DFT results

rev-vdW-DF2 gives atomic Cl on the Mo(111) surface (1.9 Cl atoms/nm², most stable site) a perpendicular height of chlorine measured from the outermost atoms of the clean surface of 1.64 angstrom, a shortest Cl–Mo distance of 2.49 angstrom and a Bader charge of the chlorine atom of -0.64 e.

r²SCAN on HSE06 geometries gives cadmium incorporated on the aluminum sublattice (CdAl) in w-aluminum nitride (charge +1, spin 1, about C1 symmetry, nucleus: Al with 4 N at 1.88 to 1.89 Å, 3.81 Å from the atom with the most spin) a ²⁷Al nuclear quadrupole coupling constant (NQCC) of -2.73 MHz and an atomic spin population (Voronoi partitioning) of 0.003 electrons.